Formula	Symmetry	Theory	net spin moment [μB/atom]
orthorhombic BiSF	P2_12_12_1, no. 19	r2SCAN+rVV10	0.0
tetragonal CoCaN	P4_2/mmc, no. 131	r²SCAN	0.0
trigonal Al6Cu5Ni	P-3m1, no. 164	r²SCAN	0.0
trigonal Ga5Pt3Si	P3m1, no. 156	r²SCAN	0.0
hexagonal SnInSr	P6_3mc, no. 186	HSE	0.0
tetragonal Os2MgLiSi2	P4mm, no. 99	r²SCAN	0.0
Ni3Pd3Si2P	P-62m	DFT-LDA	0.0
hexagonal Ga3Ni3Sc3H2	P-62m, no. 189	r²SCAN	0.0
tetragonal Mn2Ba2SbAsF2	P4/nmm, no. 129	r²SCAN	0.0
trigonal IrCaRbH6	P3m1, no. 156	r²SCAN	0.0
tetragonal Tl14CaSr	P4/mmm, no. 123	r²SCAN	0.0
orthorhombic ZnCa	Cmcm, no. 63	GGA-PBEsol	0.0
cubic TlCaLi2	Fm-3m, no. 225	r²SCAN	0.0
tetragonal germanium arsenide	-	r²SCAN	0.0
tetragonal AgNb4Hf2	I4/mmm, no. 139	r²SCAN	0.0
orthorhombic CdBrCl	Pnma, no. 62	r²SCAN	0.0